LAK on r2SCAN geometries gives a Ga atom (bonded to 4 O; 2.98 Å from the defect) at interstitial H (charge -1; as H on metal; nearest metals Zn at 1.6 Å, Ga at 1.9 Å, Ga at 3.0 Å, Ga at 3.1 Å and Ga at 3.2 Å) in non-crystalline In–Ga–Zn oxide with [In]:[Ga]:[Zn] = 1:2:1 (remark: such values missed their lab check; a learned potential made the glass; usually not the lowest form at this charge) a quadrupole coupling C_Q of ⁷¹Ga of 17.9 MHz.

LAK on r2SCAN geometries gives a Ga atom (bonded to 4 O; 3.11 Å from the defect) at interstitial H (charge +1; as a hydroxyl; nearest metals Ga at 2.3 Å, Zn at 2.4 Å, Zn at 2.4 Å, Ga at 2.7 Å and Ga at 3.0 Å) in non-crystalline In–Ga–Zn oxide with [In]:[Ga]:[Zn] = 1:4:1 (remark: such values missed their lab check; a learned potential made the glass) a quadrupole coupling C_Q of ⁷¹Ga of -12.4 MHz.

LAK on r2SCAN geometries gives a Ga atom (bonded to 4 O at 1.83 to 1.89 Å) (the highest in coupling of 3 such) in amorphous Ga-Zn oxide (Ga:Zn = 2:1) (defect-free, quenched sample 7) (remark: such values missed their lab check; a learned potential made the glass) a quadrupole coupling C_Q of ⁷¹Ga of 18.5 MHz.

HSE06 on r2SCAN geometries gives a Ga atom (bonded to 4 O; 2.93 Å from the defect) at an O vacancy holding one H (charge +1; as H on metal; the missing O was bonded to 2 Ga and 1 Zn; nearest metals Ga at 1.8 Å, Ga at 2.2 Å, Zn at 2.4 Å, Ga at 2.9 Å and Ga at 3.1 Å) in amorphous ternary oxide containing gallium and zinc in a mole ratio of 5 to 1 (remark: such values missed their lab check; a learned potential made the glass) a quadrupole coupling C_Q of ⁷¹Ga of 14.8 MHz.